{"compound": "Sc4Al3N7", "space_group": "Cm", "system": "O substituting for N (site 4 of 7), 1 in 21", "method": "MACE-MPA-0 (machine-learned potential)", "ΔE_sub [eV]": -3.31}
{"compound": "Sr2FeNbO6", "space_group": "Fm-3m", "system": "Ge substituting for Fe, 1 in 4", "method": "DFT-r2SCAN", "ΔE_sub [eV]": -0.10}
{"compound": "Rh3Al", "space_group": "P4/mbm", "system": "cadmium substituting for aluminum (CdAl), site fraction 1/8", "method": "MACE-MPA-0 (machine-learned potential)", "ΔE_sub [eV]": 2.76}
{"compound": "CaRuO3", "space_group": "P6322", "system": "In substituting for Ca, 1 in 6", "method": "DFT-r2SCAN", "ΔE_sub [eV]": 3.59}
{"compound": "VCr2Mn3", "space_group": "P4/mmm", "system": "tungsten substituting for chromium (W_Cr), site fraction 1/8", "method": "MACE-MPA-0 (machine-learned potential)", "ΔE_sub [eV]": 0.13}
{"compound": "X1-La2SiO5", "system": "yttrium substituting for lanthanum (YLa) (8-fold site), site fraction 1/8", "method": "MACE-MPA-0+D3(BJ) (machine-learned potential)", "ΔE_sub [eV]": 0.32}
{"compound": "2H-WSe2", "space_group": "P6_3/mmc", "system": "iridium substituting for tungsten (IrW), site fraction 1/8", "method": "r2SCAN+rVV10", "ΔE_sub [eV]": 3.02}
{"compound": "LaFI2", "system": "bismuth substituting for lanthanum (BiLa) in a sheet, site fraction 1/9", "method": "r2SCAN+rVV10", "ΔE_sub [eV]": 6.10}
{"compound": "AgCuCdGeSe4", "space_group": "I-4", "system": "gold substituting for silver (AuAg), site fraction 1/4", "method": "r2SCAN+rVV10", "ΔE_sub [eV]": 0.58}
{"compound": "1T-HfTe2", "space_group": "P-3m1", "system": "tantalum substituting for hafnium (TaHf), site fraction 1/9", "method": "SevenNet-l3i5 (machine-learned potential)", "remark": "doubtful: it includes the strain energy of another functional's geometry", "ΔE_sub [eV]": 1.68}
{"compound": "W3MoCrN5", "space_group": "P3m1", "system": "tantalum substituting for tungsten (TaW) (site 2 of 3), site fraction 1/12", "method": "DFT-PBEsol", "ΔE_sub [eV]": -2.15}
{"compound": "La2TaIr3Si4", "space_group": "P-4m2", "system": "niobium substituting for tantalum (NbTa), site fraction 1/4", "method": "DFT-HSE06", "ΔE_sub [eV]": -0.06}
{"compound": "AuGa2Se4", "space_group": "P-42m", "system": "silicon substituting for gallium (SiGa), site fraction 1/8", "method": "r2SCAN+rVV10", "ΔE_sub [eV]": 0.23}
{"compound": "Sc3InAl4N8", "space_group": "Cm", "system": "Ge substituting for Al (site 4 of 4), 1 in 8", "method": "DFT-r2SCAN", "ΔE_sub [eV]": 4.35}
{"compound": "NbNiSi", "space_group": "P4/nmm", "system": "Ge substituting for Si, 1 in 8", "method": "DFT-HSE06", "remark": "doubtful: it includes the strain energy of another functional's geometry", "ΔE_sub [eV]": 0.70}
{"compound": "H2CdO2", "space_group": "Cm", "system": "Zn substituting for Cd, 1 in 6", "method": "DFT-PBEsol", "ΔE_sub [eV]": -0.44}
{"compound": "PtNi3", "space_group": "Cmmm", "system": "gallium substituting for platinum (GaPt), site fraction 1/8", "method": "DFT-r2SCAN", "ΔE_sub [eV]": -0.69}
{"compound": "ScZrAl", "space_group": "I4mm", "system": "Ta substituting for Zr, 1 in 9", "method": "DFT-HSE06", "ΔE_sub [eV]": 0.65}
{"compound": "A15 Ta3Sn", "system": "antimony substituting for tantalum (SbTa), site fraction 1/24", "method": "DFT-r2SCAN", "ΔE_sub [eV]": 1.01}
{"compound": "Sr2CaLaIr", "space_group": "P4/mmm", "system": "nickel substituting for iridium (NiIr), site fraction 1/6", "method": "r2SCAN+rVV10", "remark": "doubtful: it includes the strain energy of another functional's geometry", "ΔE_sub [eV]": 1.03}
{"compound": "corundum-type In2S3", "system": "bismuth substituting for sulfur (BiS), site fraction 1/18", "method": "DFT-HSE06", "remark": "doubtful: it includes the strain energy of another functional's geometry", "ΔE_sub [eV]": 2.85}
{"compound": "Sr2GeSe4", "space_group": "Ama2", "system": "Cl substituting for Se (3-fold site), 1 in 16", "method": "r2SCAN+rVV10", "ΔE_sub [eV]": -0.29}
{"compound": "tetragonal SrTiO3", "system": "fluorine substituting for oxygen (FO) (6-fold site), site fraction 1/24", "method": "DFT-HSE06", "ΔE_sub [eV]": -0.25}
{"compound": "NbCo4Ni", "space_group": "F-43m", "system": "tungsten substituting for niobium (WNb), site fraction 1/4", "method": "AM05", "remark": "doubtful: it includes the strain energy of another functional's geometry", "ΔE_sub [eV]": 0.86}